When the (0001) surface of Mg3Al3N5 (space group R3m) is calculated with r2SCAN (remark: may be polar), the surface energy γ is 2.05 J/m².
We ran r2SCAN on AlBO3 (space group C2/m) (temperature: 300) and found that its κ_L along c at 300 K (r2SCAN-BTE) is 54.89 W/(m K).
We ran PBEsol on Ca8Pd (space group Fm-3m) and found that its calculated density is 2.09 g cm⁻³, its decomposition energy (negative if stable) is 22 meV per atom and its density of states at the Fermi energy is 1.02 per eV per atom.
Measurements on Bi2O3 (P21/c) find a cohesive energy of 1735.6 kJ/mol, or 3.5977 eV per atom (298 K, standard enthalpy of atomisation). Measurements on Bi2O3 (α (bismite), P21/c) find a density of 9.37 g/cm³ (calculated from unit cell, X-ray density). When bismuth(III) oxide (Bi2O3) (space group Pbca) is calculated with r2SCAN+rVV10, the calculated density is 8.97 g cm⁻³, the decomposition energy (negative if stable) is 23 meV per atom and the E_coh is 4.05 eV/atom.
As measured, Lu2S3 (R-3c) has a density of 6.26 g/cm³ (rhombohedral, 298 K). We ran r2SCAN on epsilon-lutetium(III) sulfide and found that its calculated density is 6.26 g cm⁻³, its decomposition energy (negative if stable) is 16 meV per atom and its E_coh is 5.81 eV/atom.
We ran r2SCAN on K2LiVO4 (space group P21) and found that its calculated density is 2.67 g cm⁻³, its decomposition energy (negative if stable) is 9 meV per atom and its E_coh is 4.85 eV/atom.
When Cs2CrTe2 (space group Ibam) is calculated with r2SCAN, the compression modulus is 15 GPa.
When Cr2NbN3 (space group P63/mmc) is calculated with r2SCAN, the atomic volume is 9.5 Å3/atom.
When LiLuTiO4 (space group Pnma) is calculated with r2SCAN, the calculated density is 6.52 g cm⁻³, the decomposition energy (negative if stable) is 111 meV per atom and the E_coh is 6.37 eV/atom.
When CsSbO3 (space group C2/m) is calculated with PBE0 (remark: without LO-TO splitting), the highest optical phonon frequency at Γ is 820 cm⁻¹.
When K2NaAgAl4S8 (space group P-1) is calculated with HSE06, the calculated smallest direct band-gap energy E_g,dir is 3.66 eV.
When ZrTa2S6 (space group P-31m) is calculated with a learned potential, harmonic, on a structure that the potential relaxed and DFT didn't, the lowest Γ-point optical phonon frequency from a machine-learned potential (negative if imaginary) is 79 cm⁻¹, the ML-potential frequency of the top Gamma-point phonon excluding the LO shift is 374 cm⁻¹, the minimum phonon frequency over cell-doubling q-points with a machine-learned interatomic potential (negative values denote imaginary frequencies) is 30 cm⁻¹, the MLIP minimum phonon frequency ω_min (negative if imaginary, otherwise 0) is 0 cm⁻¹, the upper limit of the phonon spectrum predicted by an ML potential is 388 cm⁻¹ and the average phonon frequency from a machine-learning interatomic potential is 225 cm⁻¹.
When Sc9Mo11Ge4Si12 (space group Pm) (element: Ge) is calculated with a learned potential, harmonic, on a structure that the potential relaxed and DFT didn't, the lowest Γ-point optical phonon frequency from a machine-learned potential (negative if imaginary) is 85 cm⁻¹, the ML-potential frequency of the top Gamma-point phonon excluding the LO shift is 447 cm⁻¹, the minimum phonon frequency over cell-doubling q-points with a machine-learned interatomic potential (negative values denote imaginary frequencies) is 50 cm⁻¹, the MLIP minimum phonon frequency ω_min (negative if imaginary, otherwise 0) is 0 cm⁻¹, the upper limit of the phonon spectrum predicted by an ML potential is 447 cm⁻¹ and the average phonon frequency from a machine-learning interatomic potential is 254 cm⁻¹.
When the (210) surface of L21 Co2MnGe is calculated with r2SCAN, the surface energy γ is 2.22 J/m².
We ran r2SCAN on TiAuIn (space group F-43m) and found that its magnetization M is 0.00 μB per atom.
When TiTaCoNi (space group F-43m) is calculated with r2SCAN, the magnetization M is 0.04 μB per atom.
When Ag3In2V3O12 (space group Ia-3d) (temperature: 300) is calculated with Boltzmann equation in PET-MAD, on a structure that the potential relaxed and DFT didn't, the direction-averaged lattice thermal conductivity at 300 K from the phonon BTE with a machine-learning interatomic potential is 1.19 W/(m K), the BTE-calculated κ_latt in the direction of easiest heat flow at 300 K (ML interatomic potential) is 1.19 W/(m K), the lattice contribution to the thermal conductivity at 300 K, minimized over direction (Boltzmann equation, ML interatomic potential) is 1.19 W/(m K), the lattice thermal conductivity anisotropy ratio κ_max/κ_min at 300 K (BTE, machine-learned potential) is 1.00, the direction-averaged LTC in the isotopically pure limit at 300 K (MLP-based phonon BTE) is 1.19 W/(m K) and the mean relative phonon linewidth at 300 K (BTE, machine-learning potential) is 4.93 %.
When the (0001) surface of TiTa13C7 (space group P3) is calculated with r2SCAN, the surface energy γ is 3.09 J/m².
When Y2Ni2O7 (space group Fd-3m) is calculated with r2SCAN+U, the calculated density is 5.73 g cm⁻³.
When gallium(III) nitride (GaN) (space group P42/mnm) (carriers: holes, per-atom: 0.05) is calculated with r2SCAN, the superconducting T_c at 0.05 holes/atom (r2SCAN) is 0.0 K, the T_c (anisotropic, r2SCAN, 0.05 holes/atom) is 0.0 K, the λ (r2SCAN, 0.05 holes/atom) is 0.17 and the logarithmic average frequency of the Eliashberg function α²F(ω) from r2SCAN with 0.05 doped holes per atom is 29.9 meV.
When the (1-20) surface of CaGe4Se5 (space group P1) is calculated with r2SCAN+rVV10, the surface energy γ is 0.37 J/m².
We ran r2SCAN on CaInTe2 (space group P-3m1) and found that its a-axis plasma energy ħω_p is 2.51 eV, its b-axis plasma energy ħω_p is 2.51 eV and its unscreened plasma frequency along c is 0.23 eV.
When Cu11Zn3GeS15 (space group P31m) is calculated with r2SCAN, the calculated density is 4.54 g cm⁻³, the decomposition energy (negative if stable) is 24 meV per atom, the E_coh is 3.62 eV/atom and the density of states at the Fermi energy is 0.19 per eV per atom.
We ran r2SCAN on Si13C12N (space group R3) and found that its calculated density is 3.27 g cm⁻³, its decomposition energy (negative if stable) is 48 meV per atom, its E_coh is 6.35 eV/atom and its density of states at the Fermi energy is 0.06 per eV per atom.
We ran r2SCAN, Reuss's bound at 300 K on Cu2MgHfO4 (space group P2/m) and found that its B_R (300 K, r2SCAN) is 125.8 GPa.
When Ta4NbRe3 (space group P4/mmm) is calculated with PBEsol, the compression modulus is 273 GPa.
We ran Boltzmann equation in r2SCAN+U, with Mo's mass set to 45 on WMoO4 (space group Cmmm) (temperature: 300, mass of: Mo, mass: 45.0) (remark: without scattering by spins) and found that its average lattice thermal conductivity at 300 K (BTE, r2SCAN+U) with the atomic mass of one element changed is 39.52 W/(m K), its lattice thermal conductivity along the most conductive direction at 300 K from the Boltzmann transport equation (r2SCAN+U, atomic mass of one element changed) is 64.84 W/(m K), its r2SCAN+U BTE phonon thermal conductivity κ_ph in the direction of poorest heat conduction at 300 K, with one element's atomic mass changed is 25.37 W/(m K), its ratio of highest to lowest directional lattice thermal conductivity at 300 K from the Boltzmann transport equation with r2SCAN+U and a modified atomic mass for one element is 2.56, its average κ_L without isotope scattering at 300 K (r2SCAN+U BTE, one element's mass changed) is 40.28 W/(m K) and its a-axis lattice thermal conductivity at 300 K (BTE, r2SCAN+U, atomic mass of one element modified) is 25.37 W/(m K).
We ran HSE06 on HgZnO2 (space group R-3m) and found that its atomic volume is 13.7 Å3/atom.
We ran r2SCAN+rVV10 on the (11-20) surface of KAl2GeAs (space group P3m1) and found that its surface energy γ is 0.65 J/m².
We ran r2SCAN+U on SrV10O15 (space group Cmce) (remark: the magnetic order is undecided) and found that its maximum magnetic moment on an individual atom is 1.73 μ_B, its μ_0M_s is 0.00 T and its E(lowest non-FM order) − E(FM) is -58 meV per magnetic atom.
When NbMoO4 (space group I41md) is calculated with r2SCAN+U, the atomic volume is 12.0 Å3/atom.
When Ra2AuAs (space group Fm-3m) is calculated with HSE06, the calculated band gap E_g is 1.01 eV.